Calculated properties

According to SCAN+rVV10, neutral Sn on the Te site (Sn(Te)) in Sn2AgTeSe3 (No. 166) (relative to the pure elements, supercell of 28 atoms) (remark: doubtful: it includes the strain energy of another functional's geometry) has a formation enthalpy of 0.57 eV.
According to DFT-r2SCAN, a neutral Zr vacancy (site 1 of 4) in Zr7C3N4 (C2/m) (42-atom cell, from the pure elements) has a formation enthalpy of 5.91 eV.
At the PET-OMat-S (machine-learned potential) level, a neutral As-on-Ga antisite (site 1 of 4) in Ga9NAs8 (P31m) (36-atom cell, from the pure elements) shows a formation enthalpy of 1.52 eV.
According to DFT-PBEsol, a neutral vacancy on the Te sublattice (V(Te)) (site 1 of 4) in Mo3WS4Te4 (No. 8) (relative to the pure elements, supercell of 24 atoms) (remark: doubtful: it includes the strain energy of another functional's geometry) has a formation enthalpy of 2.11 eV.
At the rev-vdW-DF2 level, the neutral Ba self-interstitial (Ba(i)) in In2PdPtBa (No. 129) (relative to the pure elements, supercell of 30 atoms) (remark: doubtful: it includes the strain energy of another functional's geometry) shows a formation enthalpy of 2.84 eV.
According to DFT (LDA), a neutral vacancy on the Zn sublattice (V(Zn)) (site 3 of 3) in GaZn3ScO6 (No. 160) (relative to the pure elements, supercell of 33 atoms) (remark: doubtful: it includes the strain energy of another functional's geometry) has a formation enthalpy of 6.46 eV.
According to DFT-PBEsol, a neutral vacancy on the In sublattice (V(In)) in In3Cu2Y3 (No. 157) (relative to the pure elements, supercell of 24 atoms) has a formation enthalpy of 1.98 eV.
According to DFT-r2SCAN, a neutral Ge vacancy (site 6 of 6) in Sn4Ge3 (P1) (28-atom cell, Sn-rich) has a formation enthalpy of 2.07 eV.